Simulation summary

Formula; Symmetry; System; Theory; Remark; E_surf [J/m^2]
KTlSe3; Cmc21; (110) surface, 12.0 Å film; WC; doubtful: it includes the strain energy of another functional's geometry; 0.24